* rutile titanium(IV) oxide in P42/mnm, vacancy on the Ti sublattice, charge -3, spin 1/2, about C1 symmetry, nucleus: Ti with 6 O at 1.87 to 2.03 Å, 1.99 Å from the atom with the most spin: r2SCAN on HSE06 geometries (remark: this charge is never the stable one) quadrupole coupling eQVzz/h of ⁴⁷Ti 19.6 MHz, net spin on the atom (in its Voronoi cell) -0.033 electrons